compound & symmetry & functional & density of states within about 0.4 eV of the Fermi level [states/eV per atom] \\
\hline
Hf4AuCuAl6 & C2/m & LDA & 0.654 \\